First-principles data

compound & space group & method & energy of formation [eV per atom] \\
\hline
BaMgAl2Si & I4mm & PBEsol & -0.22 \\